Calculated properties

When Si(CH₃)(N(CH₃)₂)/Mo(110) is calculated with r2SCAN+rVV10//rev-vdW-DF2 (remark: the same calculation in rev-vdW-DF2 missed its lab check), the E_form using CH₄, SiH₄, NH₃ and H₂ gases as references is -0.17 eV.